| Formula | Space group | System | observed | Method | Remark | Result |
|---|---|---|---|---|---|---|
| PtCuAl4 | P4/mmm, no. 123 | H interstitial defect (H(i)) | - | r²SCAN | in a cell of 12 atoms | binding energy of an extra hydrogen atom to the host lattice -0.45 eV; volume change on inserting one H atom 2.2 Å³ |
| BaPtSb(10-11) | P-6m2, no. 187 | - | - | the study of a molecule's splitting in DFT (RPBE, on a path from the gas that only a learned potential relaxed) | on the Pt side of (10−11) | Ea(O2(g) dissociative adsorption, RPBE) 0.00 eV |
| hexagonal antiperovskite Ba3SbN | - | - | - | r²SCAN | - | E_f -1.09 eV/atom |
| Zn7Ge(SH)8Cl8(101) | P1, no. 1 | - | - | r²SCAN | perhaps lowered by a distortion | E_surf 0.24 J/m^2 |
| GeO2 | Pbcn, no. 60 | - | GeO2 (phase not stated): formation enthalpy -580 kJ/mol (298 K) | r²SCAN | - | E_f -1.78 eV/atom |
| CaNiIr | Imma, no. 74 | - | - | GGA-PBEsol | - | shear modulus 65 GPa; Young's modulus of elasticity 169 GPa |
| Ni(HCO2)2·2H2O | P21/c, no. 14 | - | - | r2SCAN+U | - | mean atomic volume 9.2 A^3/atom |
| CuSiO3(23-50) | P63/m, no. 176 | - | - | r2SCAN+U+rVV10 | perhaps lowered by a distortion | E_surf 0.21 J/m^2 |
| Ba5AcZn2Ta4O18 | P2/m | neutral O vacancy | - | r²SCAN | - | change in net magnetic moment per vacancy 1.94 μ_B |
| Ba2CBi | I-42d | - | - | r2SCAN+rVV10 | - | density 6.02 g/cc; formation energy with respect to competing phases 62 meV/atom; cohesive energy Ec 4.44 eV/atom |
| HfZr2Ni2 | Pnnm, no. 58 | - | - | r²SCAN | - | density 8.89 g/cc; formation energy with respect to competing phases 32 meV/atom; cohesive energy Ec 5.76 eV/atom; DOS at the Fermi level 0.84 per eV per atom |
| Hf11Al3B16 | P-3m1 | - | - | r²SCAN | - | surface energy for the energetically favored orientation and termination 1.57 J/m^2; electron work function for the energetically most favorable surface orientation and termination 4.12 eV; top-view Al coverage of the most stable facet 93 % |
| Ca6MgO7 | R-3, no. 148 | - | - | r²SCAN | - | mean atomic volume 13.2 A^3/atom |
| Al3VO6 | P2, no. 3 | - | - | HSE | - | calculated band gap 2.83 eV |
| V9Te8 | P1, no. 1 | - | - | HSE | - | calculated band gap 0.27 eV |
| AgCdF3 | Pnma | - | - | r²SCAN | - | K0 77 GPa |